We ran BEEF-vdW + harmonic transition-state theory on rescaled rev-vdW-DF2 geometries and vibrations on inward diffusion of F at the Al/Ir-terminated IrAl(110) surface (2.0 F atoms/nm², from its most stable site up to 2.15 Å deep to that 2.15 to 4.3 Å deep) (remark: not checked against measurements; a whole plane shifted sideways, so it may depend on the slab's size) and found that its decimal logarithm of the rate constant k in reciprocal seconds at 200 °C is 3.9, its decimal logarithm of the rate constant k in reciprocal seconds at 300 °C is 5.4 and its decimal logarithm of the rate constant k in reciprocal seconds at 400 °C is 6.5.